Simulation summary

[PET-OMAD-S (machine-learned potential)] BaGa₂Te₄ (space group No. 125): polycrystalline shear modulus in the Voigt-Reuss-Hill approximation = 13.38 GPa, polycrystalline Young's modulus (Hill) = 33.60 GPa, elastic stiffness c11 = 36.46 GPa, elastic stiffness c12 = 14.79 GPa, elastic stiffness c13 = 13.61 GPa, elastic stiffness c33 = 51.81 GPa
[PET-OMat-S (machine-learned potential)] RbNaZn₂As₂ (space group No. 164): polycrystalline shear modulus in the Voigt-Reuss-Hill approximation = 22.67 GPa, polycrystalline Young's modulus (Hill) = 54.86 GPa, elastic stiffness c11 = 103.4 GPa, elastic stiffness c12 = 26.19 GPa, elastic stiffness c13 = 7.65 GPa, elastic stiffness c33 = 36.48 GPa